r²SCAN+rVV10 predicts that aluminum and tantalum co-doped HfO2, monoclinic P21/c polymorph, 6.25% and 6.25% of cation sites respectively (epitaxially strained to the (001) plane of the polar phase at +2% biaxial strain, in its own lowest-energy orientation, single Hf28Al2Ta2O64 SQS) has a mass density of 9.834 g/cc and an effective infrared-active mode frequency of 340 1/cm.
PBEsol gives Zr4Al3 (amorphous) (prepared by the melt-quenching technique) (remark: a learned potential made the glass) a mass density of 5.32 g/cc and a volume change from the P6/mmm crystal with as many atoms (uncertain by 0.5 points or more) of 3.3 %.
PBEsol gives randomly placed P atoms on Si sites in CoSi in P213 (3.1 per 100 lattice sites, or 6% of the Si sites) a ρ of 6.89 g/cc and a volume dilatation referred to a perfect lattice of as many sites (uncertain by no less than 0.5 percentage points) of -0.3 %.
r²SCAN+rVV10 gives AlN (wurtzite), Ca content 16.7% and Hf content 16.7% of cation sites ((0001) film, equibiaxial strain +1%, one SQS realization, cell contents Al32Ca8Hf8N48) a mass density of 4.650 g/cc, an effective polar phonon frequency perpendicular to c of 555 1/cm and an effective polar optical phonon frequency parallel to the c axis of 463 1/cm.
r²SCAN+rVV10 predicts that monoclinic (P21/c) Hf0.5Zr0.5O2 with Er on 12.5% of the cation sites and compensating vacancies on 3.12% of the O sites (stress-free, one quasi-random Hf14Zr14Er4O62 cell) has a mass density of 8.004 g/cc and an effective infrared-active mode frequency of 338 1/cm.
r²SCAN+rVV10 predicts that wurtzite GaN with Mg on 4.17% of the cation sites and Ti on 4.17% of the cation sites (stress-free, one quasi-random Ga44Mg2Ti2N48 cell) has a mass density of 5.895 g/cc, an effective polar phonon frequency perpendicular to c of 552 1/cm and an effective polar optical phonon frequency parallel to the c axis of 526 1/cm.
r²SCAN+rVV10 predicts that ZrO2 (polar orthorhombic, No. 29) doped with Y on 12.5% of cation sites and F on 6.25% of anion sites (0 GPa, Zr28Y4O60F4 quasirandom supercell, single configuration) has a mass density of 5.903 g/cc and an effective infrared-active mode frequency of 299 1/cm.
r²SCAN+rVV10 gives tetragonal (P42/nmc) HfO2 with Yb on 18.8% of the cation sites and compensating vacancies on 4.69% of the O sites (stress-free, one quasi-random Hf26Yb6O61 cell) (remark: the tetragonal cell is distorted, and is tetragonal only on average; nearer to cubic than to tetragonal) a mass density of 10.395 g/cc and an effective infrared-active mode frequency of 255 1/cm.